Computed values

r²SCAN on r²SCAN+rVV10 geometries run on clean (110) surface of tantalum, surface Ta atom (bonded to 10 Ta, and to Cl of the adsorbate; 0.1 Å above the adsorbate-free surface's top heavy atom; one of 8 alike) beside reacted WCl5 (split into ClW (on Ta) and 4 × Cl (on Ta)), surface concentration Γ = 0.81 nm⁻² (remark: other products may be lower) finished: Bader effective charge of tantalum in the ground state = 0.06 e, Bader atomic charge q(Ta) in the core-hole final state, hole charge counted = -0.63 e, initial-state Ta 4f7/2 CLS range over like atoms (max − min) = 0.18 eV
r²SCAN on r²SCAN+rVV10 geometries run on Si(100)-(2×1) with two H atoms per dimer, one at each end, Ta atom (in a molecule with no bond to the surface; bonded to 5 N) of intact adsorbed Ta(NMe2)5, surface concentration Γ = 0.85 nm⁻² finished: Bader effective charge of tantalum in the ground state = 2.56 e, Bader atomic charge q(Ta) in the core-hole final state, hole charge counted = 2.26 e, number of electrons gained by the adsorbate on core-hole formation from Bader analysis, which overestimates the charge transfer = 0.10
DFT (r2SCAN) run on Ta_i in amorphous NbN, relaxed from the largest voids, site-averaged (remark: a learned potential made the glass) finished: net Bader charge on Ta at the saddle point of the lowest-barrier jump = 1.51 e, volume of the Bader basin of Ta at the easiest hop's saddle = 14.5 Å³, magnetic moment of Ta at the saddle point of the jump with the lowest migration barrier = 0 μ_B, nearest-neighbour distance of Ta at the saddle point of the lowest-barrier hop = 1.97 Å
r²SCAN+rVV10 run on Ta on free-standing 1L h-BN with a V_B under +4% biaxial strain (tensile), where the atom settles on the sheet finished: q_Bader(Ta) = 1.63 e, m_Hirshfeld(Ta) = 1.68 μ_B, net spin moment = 2 μ_B, nearest-neighbour Ta–N distance = 1.93 Å
r²SCAN on r²SCAN+rVV10 geometries run on clean, distorted cubic TaN(100) surface, surface Ta atom (bonded to 5 N, and to F of the adsorbate; 0.5 Å below the adsorbate-free surface's top heavy atom) beside reacted CF3 (split into CF2 (on Ta) and F (on Ta)), surface concentration Γ = 0.65 nm⁻² (remark: the thin slab distorts; the surface is metastable, as it has a lower form; other products may be lower) finished: Bader effective charge of tantalum in the ground state = 2.17 e, Bader atomic charge q(Ta) in the core-hole final state, hole charge counted = 1.67 e
DFT (r2SCAN) run on ZrB2 (No. 191), interstitial Ta (Ta_i) finished: Ta Bader charge = 1.09 e, atomic magnetic moment of tantalum = 0 μ_B, defect relaxation volume = 31.1 Å³, shortest Ta-B interatomic distance = 2.03 Å
DFT (r2SCAN) run on ZrC (Fm-3m), Ta migration by the vacancy mechanism, on Zr's site, paired with a vacancy of Zr finished: Bader charge of Ta in the lowest-energy configuration = 2.05 e, Ta magnetic moment in the lowest-energy configuration = 0 μ_B, ΔV_rel (ground state) = -1.7 Å³, d_min(Ta-C) in the lowest-energy configuration = 2.14 Å
DFT (r2SCAN) run on Mo2C (No. 60), migration of the Ta interstitial, lattice constants a < c < b finished: Bader atomic charge of tantalum in the transition-state configuration = 0.85 e, transition-state tantalum magnetic moment = 0 μ_B, relaxation volume at the saddle point = 20.3 Å³, shortest Ta–C separation in the transition-state geometry = 2.24 Å, shortest Ta–Mo separation in the transition-state geometry = 2.37 Å
r²SCAN on r²SCAN+rVV10 geometries run on bare monoclinic HfO2(-111), Ta atom (in C8H24N4Ta; bonded to 4 N, and to 2 O of the surface) of the adsorbed product of the step Ta(NMe2)5 → Ta(NMe2)4* + NMe2*, coverage 0.76 per nm² (remark: the product may have lower forms; less sure, as electrons probably drifted into a level that the hole pulls down) finished: Bader atomic charge q(Ta) in the core-hole final state, hole charge counted = 2.43 e, number of electrons gained by the adsorbate on core-hole formation from Bader analysis, which overestimates the charge transfer = 0.40